DFT results

Compound & Symmetry & Functional & Remark & Energy of mixing from InSe and InS in the C2/m structure [meV/atom] \\
\hline
ordered InSe0.75S0.25 & P1, triclinic & DFT (LDA) & doubtful: it includes the strain energy of another functional's geometry & 4.452 \\